When rock-salt carborundum (Fm-3m) is calculated with PET-OMat-S (machine-learned potential), the energy relative to the P63mc (form 1) phase is 754.0 meV per atom.

When ZnS (P63/mmc) is calculated with rev-vdW-DF2 (remark: doubtful: it includes the strain energy of another functional's geometry), the energy relative to the P63mc (form 1) phase is 299.0 meV per atom.